compound  space group  system  theory  calculated direct band gap [eV]
BaSrHf₂O₆  P4/mmm  (001)-plane biaxial strain: +2%  GW (G0W0 from PBE)  5.256